{"compound": "Y3Sc2Ga2N7", "space_group": "R-3m", "system": "on the lattice of Y3Sc2Al2N7", "method": "r²SCAN+D3(BJ)-ATM", "theoretical lowest direct bandgap [eV]": 1.267}
{"compound": "tetragonal RbKLi2S2", "space_group": "P4mm", "method": "hybrid DFT (HSE06)", "theoretical lowest direct bandgap [eV]": 4.012}
{"compound": "trigonal AlGeP", "space_group": "P3m1", "method": "WC", "theoretical lowest direct bandgap [eV]": 1.002}
{"compound": "scheelite-type ZrGeO4", "method": "TASK", "theoretical lowest direct bandgap [eV]": 5.488}